Within PET-OMat-S (machine-learned potential), ordered AlTa0.5Nb0.5O4 [Cm] is found to have a shear modulus (Hill average) of 77.80 GPa, a Young's modulus (Hill average) of 203.6 GPa, a Poisson's ratio (Hill average) of 0.308, a longitudinal speed of sound in a polycrystal of 7.355 km/s, a transverse speed of sound in a polycrystal of 3.872 km/s and an elastic Debye temperature of 560.6 K.
PtCuAl4 [P4/mmm] was studied in MACE-MPA-0 (machine-learned potential), where its shear modulus (Hill average) equals 40.63 GPa, its Young's modulus (Hill average) equals 108.1 GPa, its elastic constant C11 equals 183.9 GPa, its elastic constant C12 equals 38.23 GPa, its elastic constant C13 equals 79.75 GPa and its elastic constant C33 equals 199.1 GPa.
Within PET-OMat-S (machine-learned potential), CuSnSb2 [R3m] is found to have a shear modulus (Hill average) of 11.31 GPa, a Young's modulus (Hill average) of 31.26 GPa, an elastic constant C11 of 64.06 GPa, an elastic constant C12 of 43.06 GPa, an elastic constant C13 of 27.95 GPa and an elastic constant C33 of 69.48 GPa.
HfOS (hafnium oxysulfide) [P213] was studied in PBE, where its shear modulus (Hill average) equals 57.77 GPa, its Young's modulus (Hill average) equals 152.1 GPa, its elastic constant C11 equals 214.6 GPa, its elastic constant C12 equals 99.39 GPa and its elastic constant C44 equals 57.86 GPa.
Within PET-OMat-S (machine-learned potential), VCo6Ge3Si3 [P6mm] is found to have a shear modulus (Hill average) of 105.7 GPa, a Young's modulus (Hill average) of 265.6 GPa, an elastic constant C11 of 300.8 GPa, an elastic constant C12 of 99.65 GPa, an elastic constant C13 of 106.5 GPa and an elastic constant C33 of 427.1 GPa.
Within Stillinger-Weber (force field), ordered HgSe0.25Te0.5S0.25 [Aem2] is found to have a shear modulus (Hill average) of 17.06 GPa, a Young's modulus (Hill average) of 45.92 GPa, a highest zone-centre vibration of the computed cell of 328.4 cm⁻¹ and an energy relative to the Pm order with 46% unlike pairs of -0.913 meV/atom.
Within PBEsol, MgTe [F-43m] is found to have a shear modulus (Hill average) of 11.65 GPa, a Young's modulus (Hill average) of 31.59 GPa, an elastic constant C11 of 45.72 GPa, an elastic constant C12 of 31.81 GPa and an elastic constant C44 of 16.47 GPa.
RuPtGa2 [P4/mmm] was studied in PET-OMat-S (machine-learned potential), where its shear modulus (Hill average) equals 60.07 GPa, its Young's modulus (Hill average) equals 162.4 GPa, its elastic constant C11 equals 256.1 GPa, its elastic constant C12 equals 161.0 GPa, its elastic constant C13 equals 126.4 GPa and its elastic constant C33 equals 301.4 GPa.
Within MACE-MPA-0 (machine-learned potential), In2CuSn3 [P63/mmc] is found to have a shear modulus (Hill average) of 11.02 GPa, a Young's modulus (Hill average) of 30.44 GPa, an elastic constant C11 of 57.31 GPa, an elastic constant C12 of 36.86 GPa, an elastic constant C13 of 36.58 GPa and an elastic constant C33 of 50.59 GPa.
NaPb3 [P4/mmm] was studied in MACE-MPA-0 (machine-learned potential) (remark: doubtful), where its shear modulus (Hill average) equals 12.13 GPa, its Young's modulus (Hill average) equals 32.46 GPa, its elastic constant C11 equals 46.22 GPa, its elastic constant C12 equals 27.04 GPa, its elastic constant C44 equals 14.19 GPa and its highest zone-centre vibration of the computed cell equals 133.4 cm⁻¹.
Within PET-OMat-S (machine-learned potential), W2Ru3 [R-3m] is found to have a shear modulus (Hill average) of 107.8 GPa, a Young's modulus (Hill average) of 286.1 GPa, an elastic constant C11 of 429.3 GPa, an elastic constant C12 of 208.8 GPa, an elastic constant C13 of 180.2 GPa and an elastic constant C33 of 482.5 GPa.
ordered Ta0.4Nb0.6N [C2/m] was studied in PET-OMat-S (machine-learned potential), where its shear modulus (Hill average) equals 89.00 GPa, its Young's modulus (Hill average) equals 242.1 GPa, its Poisson's ratio (Hill average) equals 0.360, its longitudinal speed of sound in a polycrystal equals 6.160 km/s, its transverse speed of sound in a polycrystal equals 2.879 km/s and its elastic Debye temperature equals 434.1 K.